First-principles data

Crystal & System & Theory & Mean Born effective charge of Ca [e] & Mean Born effective charge of Hf [e] & Mean Born effective charge of Mo [e] & Mean Born effective charge of O [e] \\
\hline
polar orthorhombic (Pca21) HfO2 with Ca on 3.12% of the cation sites and Mo on 3.12% of the cation sites & stress-free, one quasi-random Hf30CaMoO64 cell & r2SCAN+rVV10 & 2.59 & 5.22 & 6.33 & -2.59 \\